DFT results

Al3C2N (Cm); r2SCAN meta-GGA; formation energy -0.58 eV atom⁻¹
ZnRh2SnO6 (R3); r2SCAN+rVV10; cell volume per atom 10.9 Å³/atom
YTiNi (P4/nmm); r2SCAN meta-GGA; crystallographic density Dx 5.59 g/cm^3; cohesive energy 4.79 eV atom⁻¹; D(EF) 0.992 per eV per atom
MgBeSe2 (Pmn21); r2SCAN+rVV10; crystallographic density Dx 4.24 g/cm^3; formation energy ΔEcp relative to the most competing phases 27 meV atom⁻¹; cohesive energy 3.96 eV atom⁻¹
ZnW2O5 (Cmmm); r2SCAN meta-GGA; cell volume per atom 12.1 Å³/atom
SiAs2Se5 (P-1); r2SCAN+rVV10; cell volume per atom 26.8 Å³/atom
Co2NiB2(111) surface (Cmmm); r2SCAN meta-GGA; WF 5.10 eV
Ba3Pb4Ge2(10-13) surface (P-3m1); r2SCAN meta-GGA; surface formation energy 0.50 J/m²
EuTa2S6 (P-3); r2SCAN meta-GGA; cell volume per atom 24.2 Å³/atom
NbGe3 (P4/mmm); r2SCAN meta-GGA; total magnetic moment per atom 0.00 μ_B/atom
V3(PO4)2 (C2/m); r2SCAN meta-GGA; cell volume per atom 10.1 Å³/atom
ScGa2AlO6(0001) surface (R3); r2SCAN meta-GGA; surface formation energy 1.48 J/m²